Calculated properties

Formula  Space group  Case  Theory  Remark  Result
K2OsBr6 (dipotassium hexabromoosmate)  C2/m  (110)-oriented surface, 17.6 Å film  HSE06  -  E_vac − E_CBM 4.8 eV
V2GaC MAX phase  -  F on the C site, 1 in 8  PET-MAD-S 1.6 (machine-learned potential)  -  substitution energy E_sub -0.1 eV
La2Ir  -  (10-10) film, about 11 Å thick, with Lu for the outermost La  LDA  -  electronic density of states near the Fermi level (within about 0.2 eV) 0.728 states/eV per atom
ordered CdSn0.5Ge0.5As2  I-42m  neutral Cu interstitial defect, 32-atom cell, from the pure elements  HSE06  doubtful: it includes the strain energy of another functional's geometry  formation energy E_f 0.7 eV
Mg8Ga  I4/mmm  -  r²SCAN  -  cell volume per atom 22 Å³ per atom
YNbN2  P6_3/mmc  -  MVS  doubtful: the average over energy may be far from the value at the Fermi level itself, and can even change the other way  electronic density of states near the Fermi level (within about 0.4 eV) 0.023 states/eV per atom
Pd5AuIn3  P6_3/mcm  Cu on the Pd site (14-fold site), 1 in 20  r2SCAN+SOC  doubtful: it includes the strain energy of another functional's geometry  substitution energy E_sub 0.8 eV
Rb2FeSe2O6  R-3m  neutral O self-interstitial, 44-atom cell  HSE06  doubtful  computed largest eigenvalue gap in the neighborhood of the Fermi level 1.747 eV
BaAg  Pnma  -  PBEsol  -  enthalpy of formation -0.2 eV/atom
Pd4Si  P4/nbm  (100) surface, 11.0 Å film  HSE06  -  work function Φ 4.3 eV
CsAu2As  Cmcm  -  HSE06  -  density 7.240 g/cm3; average nearest-neighbor distance ⟨dNN⟩ 2.775 Å; lattice parameter a 4.769 Å; b-axis length 14.92 Å; cell length c 7.759 Å; As–neighbour distance averaged over the 4 closest atoms 2.457 Å
ordered PtS0.25Se1.25Te0.5  Pm  neutral Pt vacancy (next to 1 S, 3 Se and 2 Te), 24-atom cell, from the pure elements  rev-vdW-DF2  -  formation energy E_f 2.4 eV